Computed values

## Ti2NbO5N (P2_1/c, monoclinic)
DFT-r2SCAN results
volumetric mass density: 5.19 g/cm^3
decomposition energy ΔEd (compound minus competing phases): 48 meV/atom
energy of cohesion: 6.70 eV per atom

## Cd2ZnAs6 (F222, orthorhombic)
r2SCAN+rVV10 results
volumetric mass density: 5.78 g/cm^3
decomposition energy ΔEd (compound minus competing phases): 26 meV/atom
energy of cohesion: 2.65 eV per atom